DFT results

crystal & symmetry & case & theory & remark & mean electron effective mass [m_e] \\
\hline
ScInO3 & R3c & - & DFT (PBEsol) & - & 0.39 \\
ordered K$_{0.5}$Na$_{1.5}$BaSnO$_{4}$ & #1 & - & DFT (PBEsol) & - & 0.33 \\
MgPb$_{4}$Se$_{3}$Te$_{2}$ & #8 & - & DFT (PBE) & doubtful & 0.21 \\
lead tetrafluoride & #139 & - & PBE+D3 & - & 0.66 \\
AuCuHgI$_{4}$ & #16 & - & DFT (PBE) & - & 0.14 \\
InAl$_{2}$N$_{3}$ & #8 & - & PBEsol+D3(BJ) & - & 0.23 \\
δ-gallium selenide & #186 & freestanding sheet, N = 2 layers & rev-vdW-DF2 & - & 0.13 \\
MoWSeTe3 & Pmm2 & - & LDA+SOC & - & 0.57 \\
1T-HfS2 & P-3m1 & sheet, 2 layers & DFT (PBE) & - & 0.41 \\
ordered TiSn$_{0.5}$Ge$_{0.5}$O$_{4}$ & #71 & - & r2SCAN meta-GGA & - & 0.67 \\
HfZrTiS6 & R3 & sheet, 2 layers & rev-vdW-DF2 & - & 0.56 \\
Bi2Te2Se & R-3m & sheet, 1 layer & DFT (PBE) & - & 0.09 \\
Na5Li3O4 & P-43m & - & mBJ & - & 0.60 \\
indium(III) bromide & #12 & freestanding sheet, N = 2 layers & LAK & doubtful & 0.52 \\
MgZnHfSnO$_{6}$ & #146 & - & TASK & - & 0.42 \\
ordered CdAl$_{0.5}$In$_{1.5}$O$_{4}$ & #166 & - & DFT-LDA & - & 0.19 \\
ordered Sn$_{0.5}$Ge$_{0.5}$Se$_{1.5}$S$_{0.5}$ & #1 & - & PBE+D3(BJ) & - & 0.23 \\
ordered In$_{0.2}$Ga$_{0.4}$Al$_{0.4}$As$_{0.2}$P$_{0.8}$ & #8 & - & WC & doubtful & 0.35 \\
Cd$_{6}$Te$_{3}$S$_{2}$Se & #8 & - & GLLB-SC & - & 0.11 \\
Al6PSb2As3 & Pm & - & DFT (PBEsol) & - & 0.18 \\
CsKZnS$_{2}$O$_{6}$ & #160 & - & DFT (PBE) & - & 0.53 \\
ordered Ge$_{0.5}$Si$_{0.5}$O$_{2}$ & #5 & - & r2SCAN meta-GGA & - & 0.65 \\
Ga$_{4}$As$_{2}$BrCl & Pm, No. 6 & - & DFT-LDA & doubtful & 0.27 \\
HfTiO4 & I-4m2 & - & PBEsol+U & - & 0.84 \\